{"compound": "Al2O3 (amorphous) on In2O3(001) (bixbyite)", "system": "O atom (bonded to 1 H at 0.98 Å and 2 Al at 1.84 to 1.90 Å; bonded to the added H; 1.7 Å into the amorphous Al2O3 from the interface) at W on In's site with added H (charge +3; spin moment 1 μB; at the interface) in a stack", "method": "PBEsol ΔSCF on HSE06 geometries", "remark": "atoms' shifts narrowly missed their lab check; one small model of the interface; includes a wider rearrangement of the stack; includes this model's interface dipole", "initial-state part of the O 1s shift (relative to the mean line inside the bixbyite In2O3 without the defect) [eV]": 1.75, "final-state (screening) part of the O 1s shift (relative to the mean line inside the bixbyite In2O3 without the defect) [eV]": 1.54}
{"compound": "zinc-blende CdS", "system": "Pt interstitial defect", "method": "DD-RSH-CAM", "remark": "a lower state may be missing; this method missed its lab check on levels", "E_ZPL (electron capture, initial charge +1) [eV]": 1.50, "reorganization energy for electron capture by the q = +1 defect [eV]": 0.46, "average phonon energy for electron capture in charge state +1 [meV]": 30, "lower bound on the Huang–Rhys factor S for electron capture in charge state +1": 15.6, "configuration-coordinate crossing-point barrier for electron capture by the +1 charge state [eV]": 0.59, "luminescence band maximum for radiative capture of an electron by the defect with charge +1 [eV]": 1.04}
{"compound": "Al_Cd-doped wurtzite CdS (P63mc, 1.39% of Cd sites, 2.8×10²⁰ cm⁻³)", "system": "ordered neutral dopants, r2SCAN+rVV10 lattice parameters of the pristine host, spin-orbit coupling neglected", "method": "LAK on r2SCAN geometries", "remark": "not checked against measurements", "root-mean-square matrix element for electron scattering by dopants, multiplied by the cell volume, at wavevector transfer 0.31 Å⁻¹ and 0.46 eV from the band edge [eV Å³]": 120}
{"compound": "the reaction Ru(tmm)(CO)3* → Ru(tmm)(CO)2* + CO* on Ru(10-15) precovered with 2.4 tmm per nm²", "system": "1.69 nm² cell, tmm: trimethylenemethane", "method": "r2SCAN+rVV10//rev-vdW-DF2", "remark": "the same calculation in rev-vdW-DF2 missed its lab check on clean surfaces' barriers", "E_TS relative to the gas-phase reactant [eV]": -3.88}
{"compound": "zinc-blende ZnS(110), with one H2S for each top Zn, a third of them split into SH and H", "system": "reaction S-H* + InMe3 → S-InMe2* + CH4 (first ligand exchange), 1.22 nm² cell", "method": "RPBE//r2SCAN+rVV10", "remark": "not checked against measurements", "E_ads of the unreacted molecule (negative = bound) [eV]": 0.18, "reaction energy from separated reactants to separated products [eV]": -1.88, "reaction energy excluding product desorption (separated reactants to adsorbed products) [eV]": -1.76, "energy required to desorb the gaseous product [eV]": -0.12}
{"compound": "SiH2Cl2* dissociating to SiH2Cl* and Cl* on δ-Ni2Si(100) (b < a < c), Ni-terminated and precovered with 22.9 Ni/nm²", "system": "in-plane cell area 1.05 nm²", "method": "RPBE//rev-vdW-DF2", "remark": "the path may rise further; only an estimate, as no saddle converged; further bonds break past the saddle", "reverse activation energy relative to the separately adsorbed products [eV]": 2.17, "E_TS relative to the gas-phase reactant [eV]": 0.05}
{"compound": "a-InGaO (In:Ga = 2:1)", "system": "In atom (bonded to 5 O; 3.43 Å from the defect) at an O vacancy holding one H (charge -1; as H on metal; the missing O was bonded to 2 In and 1 Ga; nearest metals In at 1.9 Å, In at 2.0 Å, Ga at 2.8 Å, In at 3.4 Å and In at 3.4 Å)", "method": "r²SCAN", "remark": "such values missed their lab check, which had only other elements; a learned potential made the glass; it may ionize in a larger cell; metals trap two of the electrons, and in HSE06 such forms are almost never as stable as charge +1; includes a lasting rearrangement of the glass", "¹¹⁵In nuclear quadrupole coupling constant (C_Q) [MHz]": -270, "electric-field-gradient (EFG) asymmetry η": 0.35}
{"compound": "beta-Si3N4", "system": "defect pair of an O-for-N substitution and a B-for-Si substitution, N site in a shell of 3 Si, mean radius 1.73 Å, charge states 0 and -1 with net moments of 0 μB and 1 μB respectively", "method": "HSE", "remark": "one charge is never the lowest (negative U); such barriers missed their lab check, and real ones can be far lower", "classical electron trapping barrier from configuration-coordinate potential energy curves, defect charge 0 before capture [eV]": 0.19}
{"compound": "α-cristobalite SiO2(101) with 4.9 single silanols per nm²", "system": "band of the O-H stretch of hydrogen-bonded OH bonded to Si (mixed with the O-H stretch of hydrogen-bonded OH bonded to Ge; the lower in wavenumber of 2 such; one mode per cell) at the reacting site before the step Ge-O-H* + Hf(NMe2)4 → Ge-O-Hf(NMe2)3* + HNMe2 (earlier: GeCl4 binds at O-H and loses Cl as HCl, then H2O replaces the grafted group's Cl with OH, releasing HCl (three times)), 1.6 nm² cell", "method": "r2SCAN+rVV10", "remark": "such values missed their lab check in r2SCAN+rVV10; rough for a hydrogen-bonded group", "band position with Morse anharmonic correction [cm-1]": 3204}
{"compound": "monoclinic HfO2", "space_group": "P21/c", "system": "Ba on Hf's site next to a vacancy of O, charge -2, on the O site with 3 Hf at 2.04 to 2.14 Å, atom: O with 2 Hf at 1.94 to 2.04 Å and 1 Ba at 2.39 Å, 2.4 Å from the defect", "method": "HSE06 ΔSCF on r2SCAN geometries", "remark": "such values missed their lab check", "O 1s core-level shift relative to the same site in the perfect crystal [eV]": -1.15, "O 1s BE shift referenced to the mean over O sites in the pristine host [eV]": -1.41}
{"compound": "diamond cubic Si", "space_group": "Fd-3m", "system": "defect pair of a Co interstitial defect and C on a lattice site, total spin moment of 2 μB in the +1 charge state and 1 μB in the 0 charge state", "method": "DD-r2SCAN", "remark": "the pair isn't bound at some charges", "generalised configuration coordinate offset ΔQ between the +1 and 0 charge states [amu^½ Å]": 2.37, "largest single-atom relaxation between charge states +1 and 0 [angstrom]": 0.18}
{"compound": "Cl* on W-precovered, Si-terminated tetragonal WSi2(112) (18.5 W/nm²)", "system": "in-plane cell area 1.24 nm²", "method": "rev-vdW-DF2", "remark": "this method missed its lab check on clean surfaces; the layer is metastable", "E_ad (negative = bound) [eV]": -5.10, "coverage-induced change in adsorption energy from the clean surface (positive if weaker) [eV]": -1.28}
{"compound": "(2×1)-reconstructed bare diamond(100) surface with unbuckled dimers", "system": "Al atom (in CH2AlCl; bonded to C and Cl, and to C of the surface) of reacted AlMe2Cl (split into CH2AlCl (on C), CH3 (on C) and H (on C)), θ = 0.99 nm⁻²", "method": "r2SCAN+rVV10", "remark": "other products may be lower", "Al–C bond length [angstrom]": 1.96, "Al–Cl bond length [angstrom]": 2.08, "distance from adsorbate Al to the bonded surface C atom [angstrom]": 1.96, "height above the topmost non-hydrogen atom of the adsorbate-free surface [angstrom]": 1.9}
{"compound": "monoclinic ZrO2", "system": "vanadium-for-Zr substitution, ground-state structure at each charge state q", "method": "HSE", "remark": "the supercell may bias an open shell's anisotropy; not checked against measurements", "lowest principal value of the force dipole tensor at defect charge q = 0 (positive when it dilates the crystal) [eV]": -12.4, "second-largest principal component of the elastic dipole tensor for charge state 0 (positive if the defect expands the lattice) [eV]": -5.9, "P_1 in the 0 charge state (elastic dipole principal values ordered P_1 ≥ P_2 ≥ P_3, positive for dilatation of the crystal) [eV]": -0.5}
{"compound": "missing O atom near the interface of amorphous ZrO2 with amorphous Al2O3", "system": "0.6 Å deep in the a-ZrO2 layer measured from interface 1, bonded to 3 Zr", "method": "HISS", "remark": "one site in one model; not converged with the cell's size; a lower structure may be missing; the same calculation in HSE06 missed its lab check", "(+2/+1) charge transition level above the VBM of amorphous ZrO2 [eV]": 4.58}
{"compound": "thermal ALD of CuAl on Al/Cu-terminated η2-CuAl(001) (axes b < c < a) from Cu(acac)2, then AlI3, then H2", "system": "doses: 10 Pa for 2 s then 100 Pa for 10 s then 100 Pa for 10 s, with 5 s purges, acac: acetylacetonate", "method": "a mean-field microkinetic model on r2SCAN+rVV10//rev-vdW-DF2 (worse than guessing on published processes)", "remark": "this model missed its lab check; growth from the precursor alone may be false; the precursor already loosens a ligand as it lands; the model has no sink for the precursor's carbon, so any that stays limits growth; saturation is unsure, as dense layers rebuild the surface; no growth of CuAl, with solid Al2O3 favoured; that may be false, as this functional puts deposition too far uphill", "net Al GPC at 100 °C [atoms/nm²]": 0.00, "net Cu GPC at 100 °C [atoms/nm²]": 0.00, "net Al GPC at 200 °C [atoms/nm²]": 0.00, "net Cu GPC at 200 °C [atoms/nm²]": 0.00, "net Al GPC at 300 °C [atoms/nm²]": 0.00, "net Cu GPC at 300 °C [atoms/nm²]": 0.00}